Simulation summary

We ran r2SCAN+rVV10 on Ti(NMe2)4 adsorbed on bare rutile SnO2(110) (non-dissociative adsorption, θ = 0.78 nm⁻²) (remark: at best metastable, as a reacted form is lower in r2SCAN+rVV10) and found that its shortest adsorbate–surface N–Sn distance is 2.29 Å, its largest change in Ti–N bond distance upon adsorption is 0.186 Å, its largest change in C–N bond distance upon adsorption is 0.043 Å and its largest change in C–H bond distance upon adsorption is -0.015 Å.